Computed values

r2SCAN predicts that cubic K3Bi in Fm-3m, #225 (lattice parameters set to K3Sb values) has a me* of 0.12 m0.

r2SCAN predicts that cubic BAs in F-43m (+2.4% biaxial strain in the (001) plane) has a me* of 0.30 m0.